DFT results

formula	symmetry	system	functional	remark	result
gaseous BCl2(OEt)	-	name: dichloro(ethoxy)borane	ωB97X-D3(BJ)	-	shortest B–Cl bond length (central atom to ligand) 1.756 Å; longest B(center)–Cl(ligand) distance 1.767 Å; B–O separation 1.334 Å; Cl–B–Cl angle 119 °; smallest ∠(Cl–B–O) 119 °; largest Cl–B–O bond angle 123 °
Mo3Si	Pm-3n, cubic	Mo vacancy	r2SCAN meta-GGA	not checked against measurements	migration activation volume -0.6 Å3; Vineyard prefactor 17 THz; modulus of the transition state's imaginary vibrational frequency 3.7 THz